Calculated properties

Calculations on AuC6F5 (Cmcm) with r2SCAN+D3(BJ) yield a mean electron effective mass of 0.90 m_e.